DFT results

HfZr2TiO8 (I-42m), +1% biaxial strain in the (001) plane by hybrid DFT (HSE06) => lattice constant a 5.071 Å, lattice constant c 10.35 Å, density 6.696 g/cm³, mean distance to the nearest neighbour 1.981 Å, shortest distance from Hf to its first shell of neighbours 2.194 Å, longest distance from Hf to its first shell of neighbours 2.207 Å
Zn3In2O6 (R3m), biaxial ε_∥ = +3%, (0001) plane by hybrid DFT (HSE06) => lattice constant a 3.510 Å, lattice constant c 40.80 Å, density 5.973 g/cm³, mean distance to the nearest neighbour 2.018 Å, shortest distance from In to its first shell of neighbours 2.027 Å, longest distance from In to its first shell of neighbours 2.258 Å